First-principles data

LDA run on GeSi2O6 (C2) (remark: doubtful) finished: harmonic average of the effective mass of holes over crystal directions = 3.422 m_e
LDA run on ordered SbOCl0.5Br0.5, 2D slab, +2.4% in-plane uniaxial strain perpendicular to the shortest lattice vector finished: harmonic average of the effective mass of holes over crystal directions = 0.642 m_e
rSCAN run on ordered Ba0.5Sr0.5TiO3 (R3m, no. 160) finished: harmonic average of the effective mass of holes over crystal directions = 1.177 m_e
PBE run on ordered Mg0.2Zn0.8O (Cm, no. 8), +2% equibiaxial strain in (100) finished: harmonic average of the effective mass of holes over crystal directions = 0.561 m_e, energy relative to the unstrained structure = 5.433 meV per atom, mean in-plane stress σ∥ (positive = tensile) = 3.622 GPa
WC run on Ba2ZrSnO6 (P4/mmm, no. 123) finished: harmonic average of the effective mass of holes over crystal directions = 1.256 m_e
PBE run on AgLiTa2O6 (Cmmm, no. 65), under 6 GPa pressure finished: harmonic average of the effective mass of holes over crystal directions = 0.830 m_e
PBE run on ordered YSc0.5In0.5N2 (R-3m, no. 166), +3% (10-10) biaxial strain, out-of-plane dimension fixed finished: harmonic average of the effective mass of holes over crystal directions = 0.448 m_e, energy relative to the unstrained structure = 27.88 meV per atom, mean in-plane stress σ∥ (positive = tensile) = 10.48 GPa
GLLB-SC run on ordered GaP0.5As0.5 (Cm, no. 8), -3% equibiaxial strain in (100) finished: harmonic average of the effective mass of holes over crystal directions = 0.214 m_e
PBE+D3(BJ) run on SeS2 (C2, no. 5), under 1 GPa pressure (remark: doubtful) finished: harmonic average of the effective mass of holes over crystal directions = 0.475 m_e
r²SCAN+rVV10 run on Pb7Bi4Se13 (C2/m, no. 12), +1% uniaxial deformation along [100], cell otherwise fixed finished: harmonic average of the effective mass of holes over crystal directions = 0.821 m_e
r2SCAN run on BaSnZr2O6 (Pmm2, no. 25), -1.2% equibiaxial strain in (010) (remark: doubtful) finished: harmonic average of the effective mass of holes over crystal directions = 1.984 m_e
revPBE run on MgMn5S3Se3 (P3m1, no. 156) finished: harmonic average of the effective mass of holes over crystal directions = 0.456 m_e, highest spin moment of any atom = 4.639 μ_B
GLLB-SC run on ordered Sc0.25Al0.75N (Cm, no. 8) finished: harmonic average of the effective mass of holes over crystal directions = 2.929 m_e
LDA run on MgPbZnS3 (P3m1, no. 156) finished: harmonic average of the effective mass of holes over crystal directions = 0.368 m_e
PBE run on HfGeSi2O8 (Pm, no. 6) finished: harmonic average of the effective mass of holes over crystal directions = 1.641 m_e
PBE+D3 run on CdMgGa4O8 (F-43m) (remark: doubtful) finished: harmonic average of the effective mass of holes over crystal directions = 3.422 m_e
PBE+D3(BJ) run on Mg7PbSe6Te2 (Amm2), +2.4% uniaxial strain along [001] finished: harmonic average of the effective mass of holes over crystal directions = 2.156 m_e, energy relative to the unstrained structure = 1.003 meV per atom, tension-positive uniaxial stress = 0.463 GPa
PBE run on Hf2S3Se (P3m1) finished: harmonic average of the effective mass of holes over crystal directions = 0.300 m_e
PBE run on HfSiC2 (P3m1) finished: harmonic average of the effective mass of holes over crystal directions = 0.845 m_e, GH = 48.29 GPa, Hill Young's modulus EH = 131.9 GPa, elastic stiffness coefficient c11 = 283.9 GPa, elastic stiffness coefficient c12 = 92.90 GPa
PBE+D3(BJ) run on ordered Cd0.5Zn0.5Cl2 (P2/m, no. 10) (remark: doubtful) finished: harmonic average of the effective mass of holes over crystal directions = 1.344 m_e
PBEsol run on ZnCd5Se5Te (Cm, no. 8) finished: harmonic average of the effective mass of holes over crystal directions = 0.134 m_e
rSCAN run on KNbSe3 (R3m) finished: harmonic average of the effective mass of holes over crystal directions = 0.510 m_e
PBE run on ordered Mg0.25Zn0.75O (Cm, no. 8), -3% equibiaxial strain in (100) finished: harmonic average of the effective mass of holes over crystal directions = 0.709 m_e, energy relative to the unstrained structure = 14.90 meV per atom, mean in-plane stress σ∥ (positive = tensile) = -6.633 GPa
PBE run on Al4B3P7 (Cm, no. 8), +1% equibiaxial strain in (001) (remark: doubtful) finished: harmonic average of the effective mass of holes over crystal directions = 0.344 m_e
AM05 run on BaTiO3 (I4/m, no. 87), -1% equibiaxial strain in (001) finished: harmonic average of the effective mass of holes over crystal directions = 2.096 m_e
PW91 run on SnSi5C6 (P3m1, no. 156), under 4.5 GPa pressure finished: harmonic average of the effective mass of holes over crystal directions = 0.623 m_e
WC run on Pb2SbCl (P3m1, no. 156) finished: harmonic average of the effective mass of holes over crystal directions = 1.089 m_e
PBE run on LiCuBr2 (Pmn2_1, no. 31) (remark: doubtful) finished: harmonic average of the effective mass of holes over crystal directions = 1.054 m_e
r2SCAN run on Pb2HgCl6 (I4/mmm, no. 139) finished: harmonic average of the effective mass of holes over crystal directions = 0.598 m_e
PBE run on LaYH6O6 (P-6, no. 174) finished: harmonic average of the effective mass of holes over crystal directions = 1.026 m_e
r2SCAN run on calcite-type GaBO3 (remark: doubtful) finished: harmonic average of the effective mass of holes over crystal directions = 1.419 m_e
PBE run on MgZn3S4 (Pmm2) finished: harmonic average of the effective mass of holes over crystal directions = 0.437 m_e